* Ag (Fm-3m), +3% biaxial strain in the (111) plane: PET-MAD-S 1.6 (machine-learned potential) energy difference ΔE with respect to the unstrained lattice 13.08 meV atom⁻¹, average of the two in-plane principal stresses (tension taken as positive) 3.640 GPa
* Ga₃AsSb₂ (P-3m1): PBEsol atomic volume 21.6 A^3/atom
* scandium sulfide Sc₂S (P4/nmm): PBEsol unit-cell parameter a 3.597 Å, c 9.278 Å, mass per unit volume 3.374 g/cm3, avg. NN distance rNN 2.505 Å
* Si₃Al₅ (Cmmm): LDA formation energy from the elements 0.12 eV atom⁻¹
* Nb-Fe-Au compound NbFe₄Au (F-43m): PBEsol atomic volume 12.6 A^3/atom
* RuPt (Pm-3m), on the lattice of RuAl: r2SCAN computed band gap 0.00 eV
* Sc-Ti-W compound ScTiW₄ (F-43m): BEEF-vdW average DOS within approximately ±0.2 eV of the Fermi level 0.784 states/eV per atom, G_VRH 78.88 GPa, isotropic Young's modulus in the Voigt–Reuss–Hill (VRH) scheme 208.8 GPa, elastic stiffness c11 278.5 GPa, elastic stiffness c12 156.5 GPa, elastic stiffness c44 93.65 GPa
* Be₂Si₂PBi₃ (C2): PET-OMat-S (machine-learned potential) formation energy from the elements 0.20 eV atom⁻¹
* Sr-Cu-Zn-Ga compound SrCuZnGa₂ (I-4m2): GAM formation energy from the elements -0.06 eV atom⁻¹
* cesium nickel fluoride Cs₂NiF₅ (P4/mmm): HSE06 highest spin magnetic moment among all atomic sites 0.881 μ_B
* Mg₂Zn₄SeTe₅ (P3m1): r2SCAN atomic volume 29.2 A^3/atom
* TiAuSi2 (P4/mmm): SevenNet-0 (machine-learned potential) (remark: doubtful: it relaxed to a cell whose proportions differ from the given one's by over 8%) lowest q = 0 optical phonon frequency ν_opt (minus sign if imaginary) 79.41 cm-1